Computed values

[transition-state theory on r2SCAN+rVV10 (no better than guessing on published processes)] unterminated Ru(0001) vs. β-Si3N4(0001) functionalized with OH at 6.0/nm² and NH at 6.0/nm², initial uptake of tricarbonyl(trimethylenemethane)ruthenium after the inhibitor acetic acid (100 Pa; a full layer wherever it stays), precursor partial pressure 10 Pa (remark: this method missed its lab check on sticking probabilities; first steps on ideal surfaces, not a film's selectivity; the limits are for a further step that takes 1 s or no time; the slab has a lower form; this approach missed its lab check on selectivity; uptake on Ru(0001) is rough; uptake on hydroxylated Si3N4 may be too low): lower bound of log10 of the Ru(0001)-to-hydroxylated-Si3N4 uptake-rate ratio at 350 °C = -9.9, upper bound on log10 of the Ru(0001):hydroxylated Si3N4 uptake-rate ratio at 350 °C = -7.5